Compound	Symmetry	Case	Method	Electron work function [eV]
trigonal LaScPd2Ga2	P-3m1	(10-10) face, 11.5 Å slab	vdW-DF	4.02